First-principles data

We ran GGA-PBEsol on orthorhombic AlHf2 (Cmcm) and found that its formation energy is -0.25 eV/atom.
We ran HISS on orthorhombic AgAu2CaIn3Y2 (Imm2) and found that its computed E_gap is 0.00 eV.
When tetragonal NpSb (P4/mmm) is calculated with r2SCAN meta-GGA (remark: doubtful: it relaxed to a cell whose proportions differ from the given one's by over 8%), the formation energy is -0.73 eV/atom.
When monoclinic BiInO7Si2 (C2) is calculated with MACE-MPA-0 (machine-learned potential), the formation energy is -2.34 eV/atom.
When monoclinic C6H4Br2O2Se (Pc) is calculated with HSE06+D3, the computed E_gap is 4.10 eV.
We ran r2SCAN meta-GGA on cubic CrGa (Pm-3m) (uniaxial strain ε = -0.8% along [111]) and found that its electronic density of states near the Fermi level (within about 0.4 eV) is 0.359 states/eV per atom, its maximum spin magnetic moment on a single atom is 3.649 Bohr magnetons, its total energy per atom referenced to zero strain is 0.614 meV/atom and its uniaxial normal stress (compression negative) is -1.627 GPa.
When orthorhombic OS2Sc6Se6 (Imm2) is calculated with PET-MAD-S 1.6 (machine-learned potential), the cell volume per atom is 30.8 Å³/atom.
When orthorhombic CrHf2N4Ti (Imma) is calculated with SevenNet-l3i5 (machine-learned potential), the formation energy is -1.35 eV/atom.
When Pt3CoCu6Al2 (Cm) is calculated with HSE06 hybrid DFT, the magnetic moment is 0.17 μB/atom.
We ran EV93 on corundum-type In2O3 (R-3c) (uniaxial strain ε = -3% along [1-100]) (remark: doubtful) and found that its orientationally averaged effective hole mass (harmonic average) is 1.502 m_0.
When orthorhombic Li3NpO4 (Fmmm) is calculated with GGA-PBEsol, the elastic-constant Debye temperature TD is 445.3 K.
When cubic CaCl6Si (Fm-3m) is calculated with HSEsol+SOC (remark: doubtful), the orientationally averaged effective hole mass (harmonic average) is 1.678 m_0.
When triclinic AgAlGeS4 (P1) is calculated with PBE0, the computed E_gap is 1.92 eV.
When rhombohedral Al2O6PbSr (R32) is calculated with SevenNet-l3i5 (machine-learned potential) (remark: without LO-TO splitting), the highest phonon wavenumber at q = 0 (without LO–TO splitting) is 730 1/cm.
When orthorhombic RuSiTi (Pnma) (uniaxial strain ε = -2% along [010]) is calculated with HSE12s (remark: doubtful: the average over energy may be far from the value at the Fermi level itself, and can even change the other way), the electronic density of states near the Fermi level (within about 0.4 eV) is 0.180 states/eV per atom.
When Xe (Fm-3m) is calculated with HSEsol, the computed E_gap is 7.32 eV. Experiment gives Xe (solid, Fm-3m) a band gap of 9.33 eV.
When orthorhombic PbS (Amm2) is calculated with WC, the computed E_gap is 0.00 eV. Experimentally, PbS (Fm-3m) has a band gap of 0.4 eV (298 K).
We ran GW (G₀W₀@r²SCAN) on tetragonal O6SeY2 (I-42m) and found that its computed E_gap is 6.49 eV.
When trigonal Mo2O8Zr (P-3m1) (uniaxial strain ε = +1% along [1-100]) is calculated with HSE06+D3, the computed Eg (direct) is 4.780 eV, the total energy per atom referenced to zero strain is 0.464 meV/atom and the uniaxial normal stress (compression negative) is 0.848 GPa.
When tetragonal AsGaInSb (P4/mmm) is calculated with r2SCAN meta-GGA, the cell volume per atom is 23.6 Å³/atom.
We ran vdW-DF-cx on monoclinic Cu4Ge2SSe4Te (Cm) ((010) in-plane biaxial strain of -3%, no out-of-plane cell relaxation) (remark: doubtful: the gap is so narrow that the bands may be crossed or inverted) and found that its computed E_gap is 0.10 eV.
We ran GGA-PBEsol on Fe4Pd3 (I4/mmm) and found that its density is 9.938 g cm⁻³, its mean nearest-neighbor separation is 2.616 Å, its cell parameter a is 2.645 Å, its lattice constant c is 25.92 Å and its Pd-site bond length averaged over the 8 nearest neighbours is 2.642 Å.
We ran SCAN on HfPdAuAl (F-43m) and found that its cell volume per atom is 16.7 Å³/atom.
When monoclinic Br3Te (Cm) is calculated with vdW-DF, the cell volume per atom is 38.5 Å³/atom.